Calculated properties

| compound | system | method | result |
|---|---|---|---|
| antipolar orthorhombic (Pbca) Hf0.5Zr0.5O2 with uncompensated vacancies on 3.12% of the O sites | clamped to the polar phase's (111) plane at +2% biaxial strain, in its own lowest orientation, one quasi-random Hf16Zr16O62 cell | r2SCAN+rVV10 | CN_eff(Hf) 6.8; mean bond length at Hf sites 2.148 Å; CN_eff(Zr) 6.4; mean bond length at Zr sites 2.158 Å; CN_eff(O) 3.4; mean bond length at O sites 2.152 Å |
| Mg+Hf co-substituted Al0.75Sc0.25N in the zinc blende structure (cation site fractions: Mg 2.08%, Hf 2.08%) | cell and ions relaxed to zero stress, single Al34Sc12HfMgN48 SQS cell | r2SCAN+rVV10 | CN_eff(Hf) 4.0; mean bond length at Hf sites 2.039 Å; CN_eff(N) 3.8; mean bond length at N sites 1.940 Å |
| (Zn, Hf) co-doped layered hexagonal Al0.67Sc0.33N with 2.08% Zn and 2.08% Hf on the cation sites, layers held flat | cell and ions relaxed to zero stress, single Al30Sc16HfZnN48 SQS cell | r2SCAN+rVV10 | CN_eff(Hf) 4.9; mean bond length at Hf sites 2.090 Å; CN_eff(N) 4.5; mean bond length at N sites 2.019 Å |